{"compound": "Tm2O2Se", "space_group": "P-3m1", "system": "on the lattice of Tm2O2S", "method": "LDA (VWN)", "magnetization M [Bohr magnetons per atom]": 0.78}
{"compound": "ZrVS3Se", "space_group": "Pm", "system": "+1.5% uniaxial strain along [010], other dimensions held", "method": "vdW-DF", "magnetization M [Bohr magnetons per atom]": 0.17}
{"compound": "La2Co2NiPt", "space_group": "Pmma", "system": "Pmma order with 0% unlike pairs", "method": "PBEsol", "magnetization M [Bohr magnetons per atom]": 0.13}
{"compound": "VAu3", "space_group": "P63/mmc", "method": "HSE06", "magnetization M [Bohr magnetons per atom]": 0.00}
{"compound": "TiPdNi2Ge2", "space_group": "P4mm", "method": "optB86b-vdW", "magnetization M [Bohr magnetons per atom]": 0.03}
{"compound": "Nb2CrB6", "space_group": "P6/mmm", "method": "LDA", "magnetization M [Bohr magnetons per atom]": 0.14}
{"compound": "Fe3Co3PdNi5", "space_group": "Pmm2", "method": "LDA", "magnetization M [Bohr magnetons per atom]": 1.34}
{"compound": "Cr2TiTe2Se2", "space_group": "Cm", "method": "PBEsol", "magnetization M [Bohr magnetons per atom]": 0.93}
{"compound": "BaAg2IrF8", "space_group": "P2/m", "system": "biaxially strained by +4.5% in the (100) plane", "method": "optB88-vdW", "magnetization M [Bohr magnetons per atom]": 0.08}
{"compound": "FePt4Zn", "space_group": "P4/mmm", "method": "PBEsol+SOC", "magnetization M [Bohr magnetons per atom]": 0.58}
{"compound": "Mn2Zn2N", "space_group": "P4/mmm", "system": "fixed Mn2Cu2N cell", "method": "r²SCAN", "magnetization M [Bohr magnetons per atom]": 1.25}
{"compound": "CaReF6", "space_group": "R-3", "system": "-2.4% uniaxial strain along [0001]", "method": "HSE06", "magnetization M [Bohr magnetons per atom]": 0.38}
{"compound": "NbV2Sn6", "space_group": "C222", "method": "r²SCAN", "magnetization M [Bohr magnetons per atom]": 0.33}
{"compound": "CoCuO4", "space_group": "I41md", "method": "SCAN+rVV10", "magnetization M [Bohr magnetons per atom]": 0.46}
{"compound": "Cr6CSe2", "space_group": "C2/m", "system": "fixed Ti6CSe2 cell", "method": "PBEsol", "remark": "doubtful", "magnetization M [Bohr magnetons per atom]": 0.68}
{"compound": "CoCuAuNi2", "space_group": "P4mm", "system": "biaxially strained by -0.8% in the (001) plane", "method": "HISS", "magnetization M [Bohr magnetons per atom]": 0.73}
{"compound": "Gd2BiO2", "space_group": "I4/mmm", "system": "+2% biaxial strain in the (001) plane", "method": "LDA (VWN)", "magnetization M [Bohr magnetons per atom]": 2.79}
{"compound": "Fe2CoAlC", "space_group": "P4/mmm", "method": "HSE06", "magnetization M [Bohr magnetons per atom]": 1.19}
{"compound": "Ba2MnB2O6", "space_group": "C2/m", "system": "in the ferromagnetic phase", "method": "r²SCAN+SOC", "magnetization M [Bohr magnetons per atom]": 0.45}
{"compound": "RhCoAl2", "space_group": "P4/mmm", "system": "P4/mmm order with 33% unlike pairs", "method": "r²SCAN", "magnetization M [Bohr magnetons per atom]": 0.08}
{"compound": "RbReO3Cl", "space_group": "P21/m", "method": "TM", "magnetization M [Bohr magnetons per atom]": 0.07}
{"compound": "Mn2PbAl", "space_group": "P4/mmm", "system": "fixed Mn2GaAl cell", "method": "LDA", "magnetization M [Bohr magnetons per atom]": 0.67}
{"compound": "Nb2TiVO8", "space_group": "Cmmm", "method": "HSE06", "magnetization M [Bohr magnetons per atom]": 0.25}
{"compound": "CoAg", "space_group": "P3m1", "method": "optB88-vdW", "magnetization M [Bohr magnetons per atom]": 0.82}
{"compound": "Ru2CoPtNi2", "space_group": "P4mm", "system": "fixed Fe2CoPtNi2 cell", "method": "PBEsol", "magnetization M [Bohr magnetons per atom]": 0.16}
{"compound": "Rh2MnIn", "space_group": "P4/mmm", "system": "parallel magnetic moments", "method": "WC", "magnetization M [Bohr magnetons per atom]": 1.10}
{"compound": "TiNbCo4", "space_group": "Pmma", "method": "PBEsol", "magnetization M [Bohr magnetons per atom]": 0.15}
{"compound": "MnPtS2", "space_group": "R-3m", "system": "opposite spins on successive (0001) layers", "method": "r²SCAN", "magnetization M [Bohr magnetons per atom]": 0.00}
{"compound": "Ca3IrO6", "space_group": "Fm-3m", "method": "AM05", "magnetization M [Bohr magnetons per atom]": 0.14}
{"compound": "CoNiCu", "space_group": "P3m1", "system": "at 4 GPa", "method": "rSCAN", "magnetization M [Bohr magnetons per atom]": 0.82}
{"compound": "Ni3In", "space_group": "Pm-3m", "system": "+5.4% shear, axes [110] and [001]", "method": "PBEsol", "magnetization M [Bohr magnetons per atom]": 0.17}
{"compound": "Sr2RuMnO6", "space_group": "I4/m", "method": "PBEsol", "remark": "not the ground state", "magnetization M [Bohr magnetons per atom]": 0.37}